Computed values

Task: estimate the r2SCAN, with faces that a learned potential relaxed and DFT didn't result for GeSi$_2$O$_6$ [C2/c].
Answer: E$_{form}$ of a 5 nm particle from MLFF-relaxed slabs not re-relaxed in DFT -2.459 eV/atom

Q: What does r2SCAN+rVV10, with faces that a learned potential relaxed and DFT didn't give for Zr$_3$Nb$_2$Ge$_3$ [P6$_3$/mcm]?
A: The E$_{form}$ of a 5 nm particle from MLFF-relaxed slabs not re-relaxed in DFT is -0.500 eV/atom.

Q: What does r2SCAN, with faces that a learned potential relaxed and DFT didn't give for Ba2LaCu3O7 [Pmmm]?
A: The E$_{form}$ of a 5 nm particle from MLFF-relaxed slabs not re-relaxed in DFT is -1.911 eV/atom.

Task: estimate the r2SCAN, with faces that a learned potential relaxed and DFT didn't result for Ca2MgSi2O7 [P-421m].
Answer: E$_{form}$ of a 5 nm particle from MLFF-relaxed slabs not re-relaxed in DFT -3.095 eV/atom

Q: What does r2SCAN+rVV10, with faces that a learned potential relaxed and DFT didn't give for Nd$_5$Tl$_2$Te$_2$ [Cmce]?
A: The E$_{form}$ of a 5 nm particle from MLFF-relaxed slabs not re-relaxed in DFT is -0.806 eV/atom.

Q: What does r2SCAN+rVV10, with faces that a learned potential relaxed and DFT didn't give for Ga$_2$Si$_2$O$_7$ [C2/c]?
A: The E$_{form}$ of a 5 nm particle from MLFF-relaxed slabs not re-relaxed in DFT is -2.514 eV/atom.

Task: estimate the r2SCAN+rVV10, with faces that a learned potential relaxed and DFT didn't result for In$_4$SnTe$_7$ [Pmn2$_1$].
Answer: E$_{form}$ of a 5 nm particle from MLFF-relaxed slabs not re-relaxed in DFT -0.239 eV/atom